Simulation summary

[r2SCAN meta-GGA] CaAl2SiN4 (Pmn21): principal component of the electric field gradient at the calcium site = -2.22 ×10²¹ V/m², electric field gradient asymmetry η at the calcium nucleus = 0.64, absolute value of eQV_zz/h at the calcium nucleus = 2.19 MHz, maximum calcium nuclear quadrupole resonance (NQR) frequency = 0.449 MHz, principal component of the electric field gradient at the aluminum site = 1.37 ×10²¹ V/m², electric field gradient asymmetry η at the aluminum nucleus = 1
[r2SCAN meta-GGA] ordered Hf0.5Ti0.5SiO4 (I-4m2): principal component of the electric field gradient at the hafnium site = 25.0 ×10²¹ V/m², electric field gradient asymmetry η at the hafnium nucleus = 0.00, absolute value of eQV_zz/h at the hafnium nucleus = 2035 MHz, maximum hafnium nuclear quadrupole resonance (NQR) frequency = 436 MHz, principal component of the electric field gradient at the titanium site = 3.10 ×10²¹ V/m², electric field gradient asymmetry η at the titanium nucleus = 0.00
[r2SCAN meta-GGA] Al4Ge2La3 (C2/m): principal component of the electric field gradient at the germanium site = -2.97 ×10²¹ V/m², electric field gradient asymmetry η at the germanium nucleus = 0.10, absolute value of eQV_zz/h at the germanium nucleus = 14.1 MHz, maximum germanium nuclear quadrupole resonance (NQR) frequency = 2.35 MHz
[r2SCAN meta-GGA] Co5Ga4Mg (P4/mmm): principal component of the electric field gradient at the magnesium site = 0.39 ×10²¹ V/m², electric field gradient asymmetry η at the magnesium nucleus = 0.83, absolute value of eQV_zz/h at the magnesium nucleus = 1.88 MHz, maximum magnesium nuclear quadrupole resonance (NQR) frequency = 0.510 MHz
[r2SCAN+rVV10] C21H21ClSn (R3): principal component of the electric field gradient at the tin site = 39.5 ×10²¹ V/m², electric field gradient asymmetry η at the tin nucleus = 0.00, principal component of the electric field gradient at the chlorine site = 15.6 ×10²¹ V/m², electric field gradient asymmetry η at the chlorine nucleus = 0.00, absolute value of eQV_zz/h at the chlorine nucleus = 30.8 MHz, maximum chlorine nuclear quadrupole resonance (NQR) frequency = 15.4 MHz
[r2SCAN meta-GGA] Pd4SbAs (Cmc21): principal component of the electric field gradient at the antimony site = 14.7 ×10²¹ V/m², electric field gradient asymmetry η at the antimony nucleus = 0.15, absolute value of eQV_zz/h at the antimony nucleus = 193 MHz, maximum antimony nuclear quadrupole resonance (NQR) frequency = 57.6 MHz, principal component of the electric field gradient at the arsenic site = -4.76 ×10²¹ V/m², electric field gradient asymmetry η at the arsenic nucleus = 0.97
[r2SCAN meta-GGA] B4BaF2O6 (Cc): principal component of the electric field gradient at the barium site = -9.74 ×10²¹ V/m², electric field gradient asymmetry η at the barium nucleus = 0.85, absolute value of eQV_zz/h at the barium nucleus = 55.6 MHz, maximum barium nuclear quadrupole resonance (NQR) frequency = 30.9 MHz
[r2SCAN+rVV10] C28H20Cl2F10P2Pt (P-1): principal component of the electric field gradient at the phosphorus site = -7.79 ×10²¹ V/m², electric field gradient asymmetry η at the phosphorus nucleus = 0.85, principal component of the electric field gradient at the chlorine site = 24.8 ×10²¹ V/m², electric field gradient asymmetry η at the chlorine nucleus = 0.09, absolute value of eQV_zz/h at the chlorine nucleus = 49.0 MHz, maximum chlorine nuclear quadrupole resonance (NQR) frequency = 24.5 MHz
[r2SCAN meta-GGA] Ag2InMg3 (P4/mmm): principal component of the electric field gradient at the silver site = 1.68 ×10²¹ V/m², electric field gradient asymmetry η at the silver nucleus = 0.00, principal component of the electric field gradient at the indium site = -1.73 ×10²¹ V/m², electric field gradient asymmetry η at the indium nucleus = 0.00, absolute value of eQV_zz/h at the indium nucleus = 32.2 MHz, maximum indium nuclear quadrupole resonance (NQR) frequency = 5.37 MHz
[r2SCAN+rVV10] Cl8HfLi2Sr (P-1): principal component of the electric field gradient at the lithium site = 0.093 ×10²¹ V/m², electric field gradient asymmetry η at the lithium nucleus = 0.35, absolute value of eQV_zz/h at the lithium nucleus = 0.090 MHz, maximum lithium nuclear quadrupole resonance (NQR) frequency = 0.046 MHz, principal component of the electric field gradient at the strontium site = 6.64 ×10²¹ V/m², electric field gradient asymmetry η at the strontium nucleus = 0.82
[r2SCAN meta-GGA] AgIn2S4 (Fd-3m): principal component of the electric field gradient at the silver site = 0.00 ×10²¹ V/m², principal component of the electric field gradient at the indium site = -1.83 ×10²¹ V/m², electric field gradient asymmetry η at the indium nucleus = 0.00, absolute value of eQV_zz/h at the indium nucleus = 34.2 MHz, maximum indium nuclear quadrupole resonance (NQR) frequency = 5.70 MHz, principal component of the electric field gradient at the sulfur site = 1.55 ×10²¹ V/m²
[r2SCAN+rVV10] ErRbS2 (R-3m): principal component of the electric field gradient at the rubidium site = -7.43 ×10²¹ V/m², electric field gradient asymmetry η at the rubidium nucleus = 0.00, absolute value of eQV_zz/h at the rubidium nucleus = 24.0 MHz, maximum rubidium nuclear quadrupole resonance (NQR) frequency = 12.0 MHz, principal component of the electric field gradient at the sulfur site = -0.173 ×10²¹ V/m², electric field gradient asymmetry η at the sulfur nucleus = 0.00
[r2SCAN+rVV10] Ag2KS4Sb (I-42m): principal component of the electric field gradient at the antimony site = 1.41 ×10²¹ V/m², electric field gradient asymmetry η at the antimony nucleus = 0.00, absolute value of eQV_zz/h at the antimony nucleus = 18.5 MHz, maximum antimony nuclear quadrupole resonance (NQR) frequency = 5.55 MHz, principal component of the electric field gradient at the sulfur site = 17.6 ×10²¹ V/m², electric field gradient asymmetry η at the sulfur nucleus = 0.58
[r2SCAN meta-GGA] Fe5GaZn2 (I4/mmm): principal component of the electric field gradient at the zinc site = -3.92 ×10²¹ V/m², electric field gradient asymmetry η at the zinc nucleus = 0.00, absolute value of eQV_zz/h at the zinc nucleus = 11.6 MHz, maximum zinc nuclear quadrupole resonance (NQR) frequency = 3.47 MHz, principal component of the electric field gradient at the gallium site = -0.80 ×10²¹ V/m², electric field gradient asymmetry η at the gallium nucleus = 0.00
[r2SCAN+rVV10] C3H5N3O4S (P-1): principal component of the electric field gradient at the sulfur site = 7.88 ×10²¹ V/m², electric field gradient asymmetry η at the sulfur nucleus = 0.36, absolute value of eQV_zz/h at the sulfur nucleus = 13.2 MHz, maximum sulfur nuclear quadrupole resonance (NQR) frequency = 6.75 MHz
[r2SCAN meta-GGA] Hf2RhZn (P4/mmm): principal component of the electric field gradient at the hafnium site = -1.68 ×10²¹ V/m², electric field gradient asymmetry η at the hafnium nucleus = 0.00, absolute value of eQV_zz/h at the hafnium nucleus = 137 MHz, maximum hafnium nuclear quadrupole resonance (NQR) frequency = 29.4 MHz, principal component of the electric field gradient at the rhodium site = -5.73 ×10²¹ V/m², electric field gradient asymmetry η at the rhodium nucleus = 0.00